Calculated properties

La4Ir2Sn3Ge2 (#12) / r2SCAN / computed energy band gap: 0.00 eV
Sc2SiSe (#166) / HSE06 / computed energy band gap: 0.00 eV
Cs2Li3AlO4 (#72) / HSE06 / computed energy band gap: 5.70 eV
SrAgZn2Sn (#44) / r2SCAN / computed energy band gap: 0.00 eV
CsOH (#62) / GW (G0W0@r2SCAN) / computed energy band gap: 6.66 eV
avogadrite (KBF4) (Pnma) / HSE06 / computed energy band gap: 10.63 eV
RbVSe2 (#70) / r2SCAN+rVV10 / computed energy band gap: 0.58 eV
Pt6ZnSb (#225) / r2SCAN / computed energy band gap: 0.00 eV
NaInNpCl6 (#163) / HSE06 / computed energy band gap: 2.01 eV
YSc2P3 (#71) / HSE06 / computed energy band gap: 0.00 eV
ordered Ba0.75Ca0.25Te (#13) / HSE06 / computed energy band gap: 2.26 eV
RbLi2(OH)3 (#11) / HSE06 / computed energy band gap: 6.40 eV
ordered Mg0.5Hg0.5S (#156) / r2SCAN / computed energy band gap: 1.16 eV
Ru4Zn2SnGe (#123) / HSE06 / computed energy band gap: 0.00 eV
SrCaAu4Sn2 (#166) / r2SCAN / computed energy band gap: 0.00 eV
Cs3AcNb2O8 (#164) / HSE06 / computed energy band gap: 5.98 eV
La2MnGe4 (#38) / r2SCAN / computed energy band gap: 0.00 eV
NaY(PO4)F (C2/m) / HSE06 / computed energy band gap: 7.52 eV
NiRhGe (Pnma) / r2SCAN / computed energy band gap: 0.00 eV
Tl2PuF6 (#136) / HSE06 / computed energy band gap: 3.31 eV
GdY2Mg3Ru2Pt (#38) / r2SCAN / computed energy band gap: 0.00 eV
Cs3LiPu2Br9 (P-3m1) / HSE06 / computed energy band gap: 0.00 eV
Ra2CaPoO6 (Fm-3m) / r2SCAN / computed energy band gap: 2.09 eV
Hf3Mn2Au (#123) / r2SCAN / computed energy band gap: 0.00 eV
Sc4O5 (#87) / r2SCAN / computed energy band gap: 0.00 eV
Sn2Se3 (P-3m1) / HSE06 / computed energy band gap: 0.00 eV
ThPaV2O8 (I-4) / HSE06 / computed energy band gap: 2.14 eV
Li5SiP3 (#9) / HSE06 / computed energy band gap: 2.01 eV
NaTiF4 (#60) / HSE06 / computed energy band gap: 3.57 eV
C12H6Br4 (#15) / HSE06 / computed energy band gap: 3.98 eV
AgMnCl3 (#148) / HSE06 / computed energy band gap: 4.03 eV
La4Te3S (R-3m) / HSE06 / computed energy band gap: 0.00 eV